Task: estimate the r2SCAN meta-GGA result for PtMnSrO6 (#149).
Answer: ΔH_f -1.60 eV atom⁻¹